First-principles data

the reactant complex of the gas-phase reaction HfCp2Cl2 + Si(OH)3(Si(OH)3) → Hf(Si(OH)3)Cp2Cl + SiCl(OH)3, singlet; second reactant: a molecular model of an oxygen vacancy, which is an Si-Si bond; surface modeled: silica by ωB97X-D3(BJ) → Si-Cl distance (bond that the reaction forms) 3.45 Å, Si-Cl Mayer bond order (bond that the reaction forms) 0.03
GaSb in F-43m, Ti on Ga's site at the intrinsic stacking fault on (111), charge +1 by r²SCAN → Bader charge of Ti (on the site nearest the fault plane) 1.35 e, distance from Ti to its nearest atom (on the site nearest the fault plane) 2.691 Å, Bader charge of Ti (far from the fault) 1.35 e, distance from Ti to its nearest atom (far from the fault) 2.692 Å
a 3-atom Ta cluster on Al(111), lowest form found, unreacted with the surface by PBEsol (remark: the same calculation in r2SCAN+rVV10 missed its lab check) → binding energy per atom against isolated adatoms (positive if bound) 1.78 eV, energy per atom relative to the bulk metal 2.05 eV, binding energy per atom against free atoms (positive if bound) 6.88 eV
Hf0.5Zr0.5O2 (polar orthorhombic, No. 29) doped with Y on 3.12% of cation sites and H on 1.56% of anion sites, stress-free, Zr16Hf15YO63H SQS supercell, one configuration by LDA (remark: not checked against measurements) → calculated band gap (counting any defect levels) 4.02 eV